Calculated properties

## Cd₃SSe₂(010) surface (Cc), t_film = 12.7 Å
HISS results
theoretical band gap: 2.48 eV

## ScAuIn (P-62m)
HSE results
theoretical band gap: 0.00 eV